Simulation summary

B solute at the coincidence interface between Ru(0001) and Ti(0001), one solute atom per 1.01 nm², matched at 16:13 surface cells, rotated by 13.9°, Ti strained by 2.2% and 2.2% by RPBE (remark: not checked against measurements; an idealized interface, with no sites tried inside the Ti) → segregation energy from an interstitial site in bulk Ru (negative if bound) (most stable site) -1.41 eV